PtAgIrAu3 in P4mm was studied in r²SCAN (remark: doubtful: it includes the strain energy of another functional's geometry), where its PtAg2Au3–PtIr2Au3 mixing energy (P4mm endmembers as reference) equals 74.39 meV atom⁻¹.